the gas-phase ligand exchange Ir(acac)3 + BH3 → IrH(acac)2 + BH2OC(CH3)(CHC(CH3)(O)) (acac: acetylacetonate) was studied in ωB97X-D3(BJ), where its length of the first reactant's iridium–oxygen bond undergoing reaction equals 2.01 Å, its Mayer bond index for the Ir-O bond that reacts in the first reactant equals 1.12, its q(Ir) (Hirshfeld, reactant 1) equals 0.36 e, its r(B-H) for the reacting bond of reactant 2 equals 1.20 Å, its BO_Mayer(B–H) of the reacting bond in reactant 2 equals 0.98 and its boron partial charge in reactant 2 (Hirshfeld scheme) equals 0.18 e. Ir(cod)Cp(g) + CH3OH(g) → Ir(CH3O)(cod)(g) + CpH(g) (cod: 1,5-cyclooctadiene) was studied in ωB97X-D3(BJ), where its newly formed Ir–O bond distance in product 1 equals 1.93 Å, its first-product Mayer bond order for the newly created Ir–O bond equals 0.77, its q_Ir (Hirshfeld, product 1) equals 0.30 e, its interatomic distance R(H-C) of the newly created bond in the second product equals 1.11 Å and its Mayer bond order (MBO) of the newly formed H–C bond in the second product equals 0.92.